Computed values

crystal, case, functional, remark, result
SiHMe3 adsorbed on β-Si3N4(0001) with 6.0 OH and 6.0 NH per nm², "non-dissociative adsorption, θ = 0.67 nm⁻²", r²SCAN+rVV10, "the surface is metastable, as it has a lower form", deformation energy of the surface 0.02 eV; adsorbate preparation energy 0.02 eV; interaction energy of adsorbate and substrate frozen in their adsorbed geometries -0.62 eV; adsorption energy contribution from nonlocal vdW correlation -0.33 eV
HCOOH on TiN(111) capped by 1 ML O in the N lattice sites of the next layer, "non-dissociative adsorption, θ = 1.08 nm⁻²", r²SCAN+rVV10, "an idealized termination; at best metastable, as a reacted form is lower in r2SCAN+rVV10; a bond of the surface opens", deformation energy of the surface 1.48 eV; adsorbate preparation energy 0.24 eV; interaction energy of adsorbate and substrate frozen in their adsorbed geometries -2.41 eV; adsorption energy contribution from nonlocal vdW correlation -0.10 eV; zero-point energy change upon adsorption (ΔZPE) 0.04 eV; highest-frequency harmonic mode of the adsorbate 3121 cm^-1
"2,3-dimethyl-1,3-butadiene adsorbed on bare Cu(111)", "non-dissociative adsorption, θ = 1.14 nm⁻²", r²SCAN+rVV10, -, deformation energy of the surface 0.16 eV; adsorbate preparation energy 1.15 eV; interaction energy of adsorbate and substrate frozen in their adsorbed geometries -2.40 eV; adsorption energy contribution from nonlocal vdW correlation -0.64 eV
"2,2,6,6-tetramethyl-3,5-heptanedione (enol) adsorbed on amorphous HfO2 with 6.7 OH per nm²", "non-dissociative adsorption, θ = 0.42 nm⁻²", r²SCAN+rVV10, "one small patch, and a learned potential made the glass", deformation energy of the surface 0.85 eV; adsorbate preparation energy 1.22 eV; interaction energy of adsorbate and substrate frozen in their adsorbed geometries -3.75 eV; adsorption energy contribution from nonlocal vdW correlation -0.82 eV
HCl on fluorinated β-phase Ga2O3(010) with terminal and bridging F densities of 2.9 and 8.7 nm⁻², "non-dissociative adsorption, θ = 0.73 nm⁻²", r²SCAN+rVV10, "partly dissociated, with a bond stretched by over 18%; the surface is metastable, as it has a lower form", deformation energy of the surface 0.72 eV; adsorbate preparation energy 0.63 eV; interaction energy of adsorbate and substrate frozen in their adsorbed geometries -2.40 eV; adsorption energy contribution from nonlocal vdW correlation -0.15 eV; zero-point energy change upon adsorption (ΔZPE) 0.05 eV; highest-frequency harmonic mode of the adsorbate 1202 cm^-1
"Hf(NEt2)4 adsorbed on hydroxylated monoclinic ZrO2(-111), with 4.5 bridging OH per nm²", "non-dissociative adsorption, θ = 0.56 nm⁻²", r²SCAN+rVV10, "at best metastable, as a reacted form is lower in r2SCAN+rVV10", deformation energy of the surface 0.59 eV; adsorbate preparation energy 1.97 eV; interaction energy of adsorbate and substrate frozen in their adsorbed geometries -4.34 eV; adsorption energy contribution from nonlocal vdW correlation -1.27 eV
NMe3 adsorbed on α-cristobalite SiO2(101) with 2.4 OSiMe3 and 2.4 OH per nm², "non-dissociative adsorption, θ = 0.61 nm⁻²", r²SCAN+rVV10, "distant slab atoms move, so it may depend on the cell's size; one of several forms of this termination", deformation energy of the surface 0.44 eV; adsorbate preparation energy 0.01 eV; interaction energy of adsorbate and substrate frozen in their adsorbed geometries -1.09 eV; adsorption energy contribution from nonlocal vdW correlation -0.46 eV
"N2H4 on fluorinated α-Al2O3(0001), bridging F density 15.3 × 10¹⁴ cm⁻²", "non-dissociative adsorption, θ = 0.73 nm⁻²", r²SCAN+rVV10, -, deformation energy of the surface 0.06 eV; adsorbate preparation energy 0.00 eV; interaction energy of adsorbate and substrate frozen in their adsorbed geometries -0.34 eV; adsorption energy contribution from nonlocal vdW correlation -0.14 eV; zero-point energy change upon adsorption (ΔZPE) 0.04 eV; highest-frequency harmonic mode of the adsorbate 3547 cm^-1
"hexafluorobutadiene adsorbed on Ru(0001), with a full layer of H in fcc hollows", "non-dissociative adsorption, θ = 0.99 nm⁻²", r²SCAN+rVV10, "at best metastable, as a reacted form is lower in r2SCAN+rVV10", deformation energy of the surface 0.00 eV; adsorbate preparation energy 0.06 eV; interaction energy of adsorbate and substrate frozen in their adsorbed geometries -0.66 eV; adsorption energy contribution from nonlocal vdW correlation -0.48 eV
CF3COOH adsorption complex on Si0.5Ge0.5(100)-(2x1) at an hydrogen coverage of one atom per dimer atom, "non-dissociative adsorption, θ = 0.82 nm⁻²", r²SCAN+rVV10, "one random arrangement of the alloy; at best metastable, as a reacted form is lower in r2SCAN+rVV10", deformation energy of the surface 0.02 eV; adsorbate preparation energy 0.02 eV; interaction energy of adsorbate and substrate frozen in their adsorbed geometries -0.42 eV; adsorption energy contribution from nonlocal vdW correlation -0.24 eV
adsorbed NH3 on clean anatase-TiO2(101), "non-dissociative adsorption, θ = 0.86 nm⁻²", r²SCAN+rVV10, -, deformation energy of the surface 0.21 eV; adsorbate preparation energy 0.00 eV; interaction energy of adsorbate and substrate frozen in their adsorbed geometries -1.51 eV; adsorption energy contribution from nonlocal vdW correlation -0.14 eV; zero-point energy change upon adsorption (ΔZPE) 0.12 eV; highest-frequency harmonic mode of the adsorbate 3584 cm^-1
"SiMe3F adsorbed on bare NiSi(010), in the setting Pnma, whose b is the shortest axis", "non-dissociative adsorption, θ = 0.89 nm⁻²", r²SCAN+rVV10, "the thin slab distorts; the surface is metastable, as it has a lower form; at best metastable, as a reacted form is lower in r2SCAN+rVV10", deformation energy of the surface 0.03 eV; adsorbate preparation energy 0.03 eV; interaction energy of adsorbate and substrate frozen in their adsorbed geometries -0.61 eV; adsorption energy contribution from nonlocal vdW correlation -0.32 eV